First-principles data

[GGA-PBEsol] magnesium orthotitanate (space group No. 74), -0.8% biaxial strain in the (010) plane: cell volume per atom = 10.6 Å³ per atom
[rVV10] C7H5Br2NO2 (space group P-1), +1.5% uniaxial strain along [001]: hole conductivity effective mass (directional harmonic mean) = 3.002 m₀, elastic strain energy = 0.029 meV atom⁻¹, uniaxial stress (tension positive) = 0.042 GPa
[r²SCAN] Hg2 Pd1 Ta1 (space group No. 123), on the lattice of ZrPdHg2: density of states N(E) averaged over approximately EF ± 0.2 eV = 1.016 states/eV per atom
[GGA-PBEsol] MgPt5Al4 (space group P4/mmm): density of states N(E) averaged over approximately EF ± 0.2 eV = 0.377 states/eV per atom, elastic stiffness coefficient c11 = 160.9 GPa, elastic stiffness coefficient c12 = 191.3 GPa, elastic stiffness coefficient c13 = 178.7 GPa, elastic stiffness coefficient c33 = 192.4 GPa, elastic stiffness coefficient c44 = 86.54 GPa
[rev-vdW-DF2] Ge2 Se1 Sn2 Te3 (space group No. 6), +1.6% uniaxial strain along [010] (remark: doubtful: the gap is so narrow that the bands may be inverted): conduction-band effective mass = 0.19 m₀
[r²SCAN] C1 Cs1 N5 O2 (space group No. 9): cell volume per atom = 16.7 Å³ per atom
[vdW-DF2] B1 In3 N2 P2 (space group No. 156): density of states N(E) averaged over approximately EF ± 0.2 eV = 0.112 states/eV per atom
[PET-OMat-S (machine-learned potential)] Ta5VRhNi (space group P1), P1 order with 58% unlike pairs: formation energy = -0.18 eV/atom
[SevenNet-0 (machine-learned potential)] Fe1 Ni2 O6 Rh1 (space group No. 146), R3 order with 50% unlike pairs: cell volume per atom = 10.5 Å³ per atom
[r²SCAN] MgHgS2 (space group C2/c): bulk elastic modulus = 30 GPa
[HLE17] K2 O7 Pb1 Ta2 (space group No. 139): conduction-band effective mass = 0.52 m₀
[DFT-LDA] Al8 Fe4 La1 (space group No. 139), spins ferromagnetic: net magnetization = 0.42 μB/atom
[PET-OMAD-S (machine-learned potential)] fluorite-type AuGa2: Hill shear modulus = 11.71 GPa, Young's modulus (Voigt–Reuss–Hill average) = 33.59 GPa, elastic stiffness coefficient c11 = 92.97 GPa, elastic stiffness coefficient c12 = 80.07 GPa, elastic stiffness coefficient c44 = 17.45 GPa, Poisson's ratio (Voigt–Reuss–Hill average) = 0.434
[BEEF-vdW] Ag3 Hf5 (space group No. 123): formation energy = -0.03 eV/atom
[MS-PBEl] Heusler MnCo2Si: density of states N(E) averaged over approximately EF ± 0.2 eV = 0.308 states/eV per atom, avg. Fermi velocity vF = 5.043 10⁵ m/s, degree of spin polarisation around EF = 100 %, maximum local spin moment = 3.042 Bohr magnetons; vs lab value: ordered moment = 3.57 μB (Heusler, for Mn)
[GGA-PBEsol] Hf1 S4 V1 (space group No. 82): theoretical VBM–CBM gap = 0.00 eV
[GGA-PBEsol] Al3 In1 N4 (space group No. 6): static dielectric constant ε0 = 9.6
[PET-OMAD-S (machine-learned potential)] Hg1 Pb2 Te4 Zn1 (space group No. 10), at 3 GPa: cell volume per atom = 27.3 Å³ per atom
[HSE] Ga6AlInAs7Sb (space group Cm), -1% uniaxial strain along [001]: theoretical minimum direct band gap = 1.112 eV
[r²SCAN] Ba1 Ge1 S4 Zn1 (space group No. 11): mean Zn-site bond distance (CN = 6) = 2.590 Å
[LDA (VWN)] NdSBr (space group P4/nmm): theoretical VBM–CBM gap = 0.00 eV
[HSE] bismuth oxytelluride (space group No. 139), +1% uniaxial strain along [110]: theoretical VBM–CBM gap = 0.32 eV
[HSE06+D3(BJ)] CuSn3Zn2O6 (space group Cmm2): maximum local spin moment = 0.683 Bohr magnetons
[PET-OMat-S (machine-learned potential)] Cu7 Fe1 (space group No. 139): min. optical phonon freq. at Γ (imag. as negative) = 127.0 cm⁻¹
[DFT-LDA] Ba2 O6 Pb1 Zr1 (space group No. 123) (remark: doubtful): hole conductivity effective mass (directional harmonic mean) = 0.870 m₀
[HSE] Hf4 S5 Se2 Te1 (space group No. 8): theoretical VBM–CBM gap = 1.08 eV
[HSE06+BSE] Al1 B4 N5 (space group No. 82), +3% uniaxial strain along [001], other dimensions held: refractive index at 589 nm including excitonic effects = 2.183
[GGA-PBEsol] monoclinic scandium oxyfluoride, +2% biaxial strain in the (001) plane, other dimensions held: elastic strain energy = 9.610 meV atom⁻¹, avg. in-plane stress (+ = tension) = 6.659 GPa
[GGA-PBEsol] Ge5SSe3Te (space group R3m), at 4 GPa: cell volume per atom = 20.7 Å³ per atom
[CHGNet 0.3.0 (machine-learned potential)] In3 Ni2 (space group No. 164), +1.2% uniaxial strain along [0001]: elastic strain energy = 0.701 meV atom⁻¹, uniaxial stress (tension positive) = 0.978 GPa
[HSE] Fe3AlInSi3 (space group P-1), +2% biaxial strain in the (001) plane: theoretical VBM–CBM gap = 0.98 eV
[PBEsol+D3(BJ)] B1 Ge1 Li1 S4 (space group No. 5) (remark: doubtful): hole conductivity effective mass (directional harmonic mean) = 0.843 m₀